{"compound": "CaTiO3 in the perovskite structure with 1 Na and 1 Nb substituting for Ca and Ti, respectively, per 8 f.u.", "system": "SG P1, 1 SQS cell, unstressed", "method": "r2SCAN+rVV10", "remark": "not checked against measurements", "average bond length d_av of Nb [angstrom]": 1.972, "d_min of Nb bonds [angstrom]": 1.938, "effective coordination number (ECN) of niobium": 5.9, "largest Nb displacement magnitude u_max from ideal positions [angstrom]": 0.07, "largest O displacement magnitude u_max from ideal positions [angstrom]": 0.50}